Si0.5Ge0.5(100)-(2×1), with one H on each dimer atom, etch step (*Ge)2(*SiH)Ge• + IF5(g) → (*Ge)2(*SiH)GeF + IF4(g) (the dangling bond taking F from IF5), 1.22 nm² cell / r2SCAN+rVV10 (remark: this method missed its lab check on barriers; a barrierless path may exist; one random arrangement of the alloy; other bonds change too; semilocal DFT tends to lower or remove radicals' barriers) / reverse activation barrier with respect to the adsorbed final state: 2.26 eV / effective activation energy Ea,eff (largest rise from any state to any subsequent state, desorption included): 1.64 eV
near-interface Ge dangling bond backed by three Ge, HfO₂ on Ge(001), 0.7 Å into the Ge from interface 2, the lower (001) face of Ge against HfO2, total charge 0, reaction: Ge-H + H′2 → Ge-H′ + HH′ / RPBE (remark: one path at one site in one model; an end point may not be fully relaxed; more than one step, with one saddle converged; not checked against measurements) / energy of the transition state relative to the final state: 1.10 eV